{"compound": "BeCd3Te4", "space_group": "P-43m", "system": "Zn substituting for Cd, 1 in 12", "method": "r²SCAN", "calculated largest spacing between adjacent energy levels near the Fermi level [eV]": 1.700, "calculated gap between the highest occupied and lowest unoccupied levels [eV]": 1.700}